First-principles data

Ge2Sb2SeS4 (space group Cm)
functional: LDA
remark: doubtful: the cell and its end members may not have kept one structure
ΔE$_{mix}$ vs. Cm Ge$_{2}$Sb$_{2}$Se$_{5}$ and Cm Ge$_{2}$Sb$_{2}$S$_{5}$: 6.762 meV atom⁻¹